DFT results

a-InGaZnO4 at a low density of 5.53 g/cm³, Ga atom (bonded to 5 O; 2.61 Å from the defect) at interstitial H (charge +1; as a hydroxyl; nearest metals Zn at 2.4 Å, Ga at 2.6 Å, Ga at 2.6 Å, In at 3.1 Å and Zn at 3.2 Å) / LAK on r²SCAN geometries (remark: such values missed their lab check; a learned potential made the glass) / ⁷¹Ga quadrupolar coupling constant C_Q: 17.2 MHz
amorphous Ga2O3, Ga atom (bonded to 4 O; 3.88 Å from the defect) at an O vacancy (charge 0; the missing O was bonded to 3 Ga; nearest metals Ga at 1.3 Å, Ga at 1.7 Å, Ga at 2.4 Å, Ga at 3.3 Å and Ga at 3.7 Å) / LAK on r²SCAN geometries (remark: such values missed their lab check; a learned potential made the glass) / ⁷¹Ga quadrupolar coupling constant C_Q: 21.1 MHz